Calculated properties

| crystal | case | theory | remark | barrier to permeation (highest point of the easiest path through the glass, relative to the free gas) [eV] | barrier to diffusion (highest point of the easiest path through the glass, relative to the lowest site) [eV] |
|---|---|---|---|---|---|
| densified non-crystalline SiO$_{2}$ | one Kr atom, closest guest–host pair Kr···O at 2.57 Å, in one cell's bottleneck, bounded by a ring of 8 Si plus 8 O and centred 1.84 Å from the nearest atom of the glass without the guest | r²SCAN on r²SCAN+rVV10 geometries | not checked against measurements; the glass is a bond-switching model | 2.47 | 2.38 |